First-principles data

Task: estimate the r2SCAN+rVV10 result for chromium vanadium fluoride (CrV5F24) (P2).
Answer: crystal density 3.60 g/cm^3, energy relative to the most stable decomposition products 13 meV atom⁻¹ and E_coh per atom 4.74 eV per atom

Task: estimate the DFT-r2SCAN result for SiPoO4 (I41/amd).
Answer: crystal density 6.72 g/cm^3, energy relative to the most stable decomposition products 31 meV atom⁻¹ and E_coh per atom 5.06 eV per atom

Q: What does r2SCAN+rVV10 give for the (111) surface plane of LiPtZn2 intermetallic (Fm-3m)?
A: The vacuum work function is 3.39 eV.

Task: estimate the DFT-r2SCAN result for epsilon carbide (Fe3C).
Answer: crystal density 7.34 g/cm^3, energy relative to the most stable decomposition products 148 meV atom⁻¹, E_coh per atom 5.25 eV per atom and density of states at the Fermi level 0.57 per eV per atom
In experiments on Fe3C (cementite, Pnma), the density is 7.694 g/cm³.